Calculated properties

Crystal & System & Theory & Remark & Result \\
\hline
perovskite-phase BaZrO3 with 1 zinc and 2 tantalum co-substituted for zirconium in every 8 formula units & minimum-energy configuration among those sampled, fully optimized, P4/mmm symmetry, a ≤ b ≤ c in pseudocubic notation & PBEsol on r2SCAN+rVV10 geometries & not checked against measurements; its symmetry isn't settled & mean Z*_aa(Ta) 7.18 e; average Z*_bb(Ta) 6.76 e; mean cc component of the Born effective charge tensor of Ta 6.76 e; mean Z*_aa(Zr) 6.14 e; average Z*_bb(Zr) 6.20 e; mean cc component of the Born effective charge tensor of Zr 6.20 e \\
perovskite-phase BaTiO3 with 1 gallium and 1 tantalum co-substituted for titanium in every 8 formula units & lowest-energy configuration found, zero stress, space group Cm, pseudocubic axes with a ≤ b ≤ c & PBEsol on r2SCAN+rVV10 geometries & not checked against measurements & mean Z*_aa(Ta) 7.93 e; average Z*_bb(Ta) 7.93 e; mean cc component of the Born effective charge tensor of Ta 6.56 e; mean Z*_aa(Ga) 4.42 e; average Z*_bb(Ga) 4.42 e; mean cc component of the Born effective charge tensor of Ga 4.23 e \\